{"formula": "α-cristobalite SiO2(101) with 4.9 single Si-OH groups per nm²", "case": "reaction O-Co(C5H5)* + N2H4 → O-Co(NHNH2)* + CpH (co-reactant's ligand exchange; following O-H* + CoCp2 → O-Co(C5H5)* + CpH; the grafted Co is bonded to one O and one OH of the surface), 1.63 nm² simulation cell", "xc": "RPBE//r2SCAN+rVV10", "remark": "not checked against measurements; its electronic state is in doubt; the reference surface isn't in its lowest form", "E_ads before reaction (negative = bound) [eV]": -0.99, "reaction energy ΔE, separated reactants → separated products, at the most favorable site found [eV]": 1.15, "E(adsorbed products) − E(separated reactants), before desorption [eV]": -0.30}